When CuMgHBr2 (P2/m) is calculated with PBEsol0, the computed smallest direct gap is 4.098 eV. We ran mBJ on Ga5AlAs6 (Cm) and found that its computed smallest direct gap is 1.549 eV. When ordered Na0.75Li0.25NbO3 (C2) (+0.75% biaxial strain parallel to (001)) is calculated with HSE06@PBE, the computed smallest direct gap is 5.852 eV. We ran optB86b-vdW on HfZr3Se8 (P-3m1) (+1.6% biaxial strain in the (0001) plane, other dimensions held) and found that its computed smallest direct gap is 0.297 eV. When YLuO3 (P3m1) (+2.4% biaxial strain parallel to (0001)) is calculated with HSE, the computed smallest direct gap is 5.696 eV. When Sn3GeSi2N8 (Pm) (-0.8% biaxial strain in the (010) plane) is calculated with PBE0@PBE, the computed smallest direct gap is 3.308 eV. We ran GGA-PBE on a free-standing 2D crystal of SbGaSe2Te (remark: doubtful: the gap is so narrow that the bands may be crossed or inverted) and found that its computed smallest direct gap is 0.961 eV. We ran HSE on potassium hexahydridoplatinate (Fm-3m) and found that its computed smallest direct gap is 5.184 eV. We ran GGA-PBE on ellisite (Tl3AsS3) (R3m) (at 4 GPa) and found that its computed smallest direct gap is 0.530 eV. We ran HSE06@PBE on a free-standing 2D crystal of ordered In0.5Ga0.5S0.5Se0.5 (under an in-plane biaxial strain of -1.5%) and found that its computed smallest direct gap is 2.208 eV. We ran GW (G0W0@PBE) on beryllium chloride (P-3m1) (uniaxial strain ∥ [1-100]: +0.8%) and found that its computed smallest direct gap is 8.520 eV. We ran GFN1-xTB (tight binding) on 2H-silicon carbide (-1.5% biaxial strain parallel to (0001)) and found that its computed smallest direct gap is 4.134 eV. In experiments on unstrained SiC (3C, F-43m), the smallest direct gap is 6.0 eV (298 K).